Simulation summary

r2SCAN run on Zr3Au4Ge2 (P-62m) finished: minimum gold–germanium bond distance d_min = 2.55 Å, nearest-neighbour Au–Au distance = 2.76 Å, minimum zirconium–gold bond distance d_min = 2.83 Å